We ran r2SCAN+rVV10 on the reaction B-O + HF → B-F + H-O of one molecule with one B-O bond in borophosphosilicate glass (Si28B6P4O75, B:P:Si = 3:2:14) (at one 1.37 Å bond picked for a low transition state, with the attacked B bonded to 3 O, and the leaving O to 1 B and 1 Si at an angle of 127° to the bond, before the molecule comes) (remark: the glass is a bond-switching model) and found that its Bader charge of the attacked B is 2.43 e and its Bader charge of the leaving O is -1.62 e.